DFT results

DFT (PBEsol) gives GaAl4As4Sb in I-4m2 (remark: doubtful) an ε(0) of 13.0.